Simulation summary

DFT-LDA gives Ag3 Au3 Ga1 (space group #176) a calculated energy gap of 0.00 eV.